Formula  Space group  System  Theory  Remark  Result  experimental value
(100) GaTi2SeS2 surface  C2, no. 5  10.6 Å thick film  PBEsol  -  calculated bandgap energy 0.00 eV  -
Ti3SrBa2O9  P4mm, no. 99  V(Ti)× defect (site 1 of 3), 30-atom supercell, referenced to the pure elements  PBE  -  E_form 14.32 eV  -
TaAsBr  R3m  sheet, 3 layers  PBEsol  -  DOS within ~0.2 eV of EF 0.979 states/eV per atom  -
(100) ordered Ge0.5Si0.5O2 surface  Pmn2_1, no. 31  5.6 Å thick film  LDA  doubtful: it includes the strain energy of another functional's geometry  surface energy γ 1.69 J m⁻²  -
Pt3PdBi8  R-3  (0001) surface, 7.8 Å film  PBE  -  mean NN distance 2.774 Å; extent of the slab's atomic coordinates along the surface normal 6.321 Å; minimum atomic pair distance r_min 2.749 Å  -
PbSn3Se4  Pm-3m, no. 221  -  r2SCAN  -  G_VRH 30.30 GPa; Young's modulus E in the Hill approximation 76.54 GPa; elastic tensor component C11 133.2 GPa; elastic tensor component C12 14.10 GPa; elastic tensor component C44 18.58 GPa; ν (Hill average) 0.263  -
PtS2  Pa-3  (111) surface, 10.1 Å film  PBE  doubtful: it includes the strain energy of another functional's geometry  surface energy γ 0.25 J m⁻²  -
ordered Cd0.75Mg0.25S0.5Se0.5  Cmm2, no. 35  Cd(i)× defect, cell size N_atoms = 32  r2SCAN  -  largest host-atom relaxation distance 0.384 Å  -
PbGeO4  Pmn2_1, no. 31  -  r2SCAN+D3(BJ)  doubtful: it includes the strain energy of another functional's geometry  ΔHf -1.35 eV per atom  -
Os4ScLu  P6_3mc, no. 186  -  PET-OMat-S (machine-learned potential)  -  bulk elastic modulus 224 GPa  -
Ni2GeSi  Pmn21  (100) surface, 5.0 Å film  PBEsol  -  DOS within ~0.2 eV of EF 0.442 states/eV per atom  -
SnS  Pnma  (010) surface, 4.0 Å film  PBEsol  -  EA 3.97 eV  SnS (Pnma): electron affinity 3.65 eV (single crystal, 300 K, XPS and IPES)